DFT results

ScIr/InP (001) interface by r2SCAN with HSE06 band edges (remark: this method failed its lab check) -> electron barrier 0.23 eV, hole barrier 1.11 eV
TiSi2/SiGe (110) interface by r2SCAN with HSE06 band edges -> electron barrier 0.69 eV, hole barrier 0.34 eV
ScPO4 (110) [I41/amd] contacted by TiSb2 (110) [I4/mcm] by r2SCAN+rVV10 with HSE06 band edges (remark: this method failed a lab check: a barrier's change between two metals on one substrate) -> electron barrier 1.91 eV, hole barrier 4.79 eV
Sn (100)/ML GeSe contact by r2SCAN+rVV10 with HSE06 band edges (remark: this method failed a lab check: a barrier's change between two contacts, against spectra) -> electron barrier 0.896 eV, hole barrier 0.974 eV
CoSi2/F-terminated diamond (110) interface by r2SCAN with HSE06 band edges (remark: this method failed its lab check) -> electron barrier 0.41 eV, hole barrier 4.89 eV
HoAuSn (110) [F-43m] contacted by ZrSi2 (010) [Cmcm] by r2SCAN+rVV10 with HSE06 band edges (remark: this method failed a lab check: a barrier's change between two metals on one substrate; 4f levels left out) -> electron barrier 0.05 eV, hole barrier -0.01 eV
CaWO4 (101) [I41/a] contacted by Ir2P (111) [Fm-3m] by r2SCAN+rVV10 with HSE06 band edges (remark: this method failed a lab check: a barrier's change between two metals on one substrate) -> electron barrier 1.94 eV, hole barrier 3.64 eV
CoSn2/ZnSe (001) interface by r2SCAN with HSE06 band edges (remark: this method failed its lab check) -> electron barrier 1.05 eV, hole barrier 1.24 eV
Pb (001)/MgO (110) by r2SCAN+rVV10 with HSE06 band edges -> electron barrier 3.18 eV
Pt7Cu on AlGaN2(000-1) by r2SCAN with HSE06 band edges (remark: this method failed its lab check) -> electron barrier 1.84 eV, hole barrier 2.34 eV
Zr2Ni/O-terminated diamond (110) interface by r2SCAN with HSE06 band edges (remark: this method failed its lab check) -> electron barrier 3.29 eV, hole barrier 2.00 eV
ErAu/α-Ga2O3 (0001) interface by r2SCAN with HSE06 band edges (remark: this method failed its lab check; 4f levels left out) -> electron barrier 0.26 eV, hole barrier 4.36 eV
GeAsSe (001) [Pnna] contacted by Y2C (10-14) [R-3m] by r2SCAN+rVV10 with HSE06 band edges (remark: this method failed a lab check: a barrier's change between two metals on one substrate) -> electron barrier 1.57 eV, hole barrier 0.71 eV
CaAl4O7 (100) [C2/c] contacted by Ni2In3 (10-10) [P-3m1] by r2SCAN+rVV10 with HSE06 band edges (remark: this method failed a lab check: a barrier's change between two metals on one substrate) -> electron barrier 2.12 eV, hole barrier 3.76 eV
TaAl3/3C-SiC (001) interface by r2SCAN with HSE06 band edges (remark: this method failed its lab check) -> electron barrier 0.39 eV, hole barrier 1.84 eV
Rh/CdSe (0001) interface by r2SCAN with HSE06 band edges (remark: this method failed a lab check: a barrier's change between two contacts on one III–V crystal; this method failed a lab check: a barrier's change between two nitrides or other such compounds on Si or Ge) -> electron barrier -0.15 eV, hole barrier 1.57 eV
In_Si substitutional impurity at the MoSi2(001)∥Si(110) interface, 1.59×10¹⁴/cm² by r²SCAN (remark: an idealized interface; this method failed its lab check) -> electron barrier 0.56 eV, hole barrier 0.22 eV
Pm-3n Nb3Te(110) on P-4m2 Si3Ge(112) [diamond structure (110)] by r2SCAN+rVV10 with HSE06 band edges (remark: this method failed a lab check: a barrier's change between two metals on one substrate) -> electron barrier 0.71 eV, hole barrier 0.12 eV
Zr5Pb3 on AlN(000-1) by r2SCAN with HSE06 band edges (remark: this method failed its lab check) -> electron barrier 2.05 eV, hole barrier 3.56 eV
Sc0.8B0.2O1.5 in contact with 4H-SiC by r2SCAN with hybrid band edges (remark: a learned potential made the glass; this method failed a lab check: barrier for electrons) -> electron barrier 1.08 eV
VPd3/ZnO (10-10) interface by r2SCAN with HSE06 band edges (remark: this method failed its lab check) -> electron barrier -0.20 eV, hole barrier 2.70 eV
BaZrO3 (110) [Pm-3m] contacted by NbAs2 (001) [C2/m] by r2SCAN+rVV10 with HSE06 band edges (remark: this method failed a lab check: a barrier's change between two metals on one substrate) -> electron barrier 0.59 eV, hole barrier 4.09 eV
Zr5Te4/4H-SiC (0001) interface by r2SCAN with HSE06 band edges (remark: this method failed its lab check) -> electron barrier 1.27 eV, hole barrier 1.86 eV
Mo2S3/SiGe (110) interface by r2SCAN with HSE06 band edges (remark: this method failed its lab check) -> electron barrier 0.58 eV, hole barrier 0.46 eV
KNdS2 (10-14) [R-3m] contacted by ScGe2 (010) [Cmcm] by r2SCAN+rVV10 with HSE06 band edges (remark: this method failed a lab check: a barrier's change between two metals on one substrate; 4f levels left out) -> electron barrier 1.04 eV, hole barrier 2.03 eV
YCu5/InAlP2 (001) interface by r2SCAN with HSE06 band edges (remark: this method failed its lab check) -> electron barrier 0.70 eV, hole barrier 1.54 eV
WSi2/Si (001) interface, with segregated Te by r2SCAN with HSE06 band edges (remark: this method failed its lab check) -> electron barrier 0.47 eV, hole barrier 0.65 eV
Cmcm ZrSi2(010) on Pn-3m SiC2N4(110) by r2SCAN+rVV10 with HSE06 band edges (remark: this method failed a lab check: a barrier's change between two metals on one substrate) -> electron barrier 3.17 eV, hole barrier 2.39 eV
CaAg/SiGe (001) interface by r2SCAN with HSE06 band edges (remark: this method failed its lab check) -> electron barrier 0.35 eV, hole barrier 0.68 eV
HfRh on N-terminated diamond(110) by r2SCAN with HSE06 band edges (remark: this method failed its lab check) -> electron barrier 2.46 eV, hole barrier 2.84 eV
IrSn2/Si (001) interface by r2SCAN with HSE06 band edges (remark: this method failed its lab check) -> electron barrier 0.73 eV, hole barrier 0.39 eV
LaPd5/β-Ga2O3 (100) interface by r2SCAN with HSE06 band edges (remark: this method failed its lab check) -> electron barrier 0.40 eV, hole barrier 3.79 eV